Computed values

Q: What does RPBE on rescaled r²SCAN geometries give for the point defect P_i in orthorhombic nickel monosilicide (Pnma, no. 62) (P takes a site of Si and pushes that atom out, under 1 bar each of PH3 and H2, if no compound forms) (remark: not checked against measurements; the lowest interstitial has a host atom off its site, which may take a high barrier to reach; in the undisturbed crystal it would dissolve less, bind to vacancies much more strongly and perhaps move faster)?
A: The log10 of the phosphorus solubility (atoms per host atom) at 100 °C is -34.6, the log10 of the phosphorus solubility (atoms per host atom) at 400 °C is -18.8 and the log10 of the phosphorus solubility (atoms per host atom) at 800 °C is -11.3.

Task: estimate the r²SCAN+rVV10 on rescaled r²SCAN geometries result for the point defect P_i in orthorhombic dinickel silicide (Pnma, no. 62) (P takes a site of Si and pushes that atom out, under 1 bar of P2, if no compound forms) (remark: not checked against measurements; the lowest interstitial has a host atom off its site, which may take a high barrier to reach; in the undisturbed crystal it would dissolve less, bind to vacancies more strongly and perhaps move faster).
Answer: log10 of the phosphorus solubility (atoms per host atom) at 100 °C -35.5, log10 of the phosphorus solubility (atoms per host atom) at 400 °C -22.1 and log10 of the phosphorus solubility (atoms per host atom) at 800 °C -15.8

Q: What does PBEsol on rescaled RPBE geometries give for P bound to a monovacancy in cubic cobalt (Fm-3m, no. 225) (ferromagnetic, vacancies in equilibrium, under 1 bar each of PH3 and H2, if no compound forms) (remark: not checked against measurements; beyond the dilute limit, so only a formal value)?
A: The log10 of the phosphorus solubility (atoms per host atom) at 100 °C is 19.7, the log10 of the phosphorus solubility (atoms per host atom) at 400 °C is 11.6 and the log10 of the phosphorus solubility (atoms per host atom) at 800 °C is 8.0.